[r2SCAN meta-GGA] ThSi2-type YSi2 (I41/amd), dilute Zn solute (remark: it replaces Si): E_sol at the solubility limit = -0.36 eV, solute-induced volume change = -1.1 Å³ per solute atom, E_bind of the solute with its most strongly bound neighboring vacancy = -0.08 eV
[r2SCAN meta-GGA] HfRhGa (P-62m), dilute Si solute (remark: it replaces Ga): E_sol at the solubility limit = 0.32 eV, solute-induced volume change = -1.9 Å³ per solute atom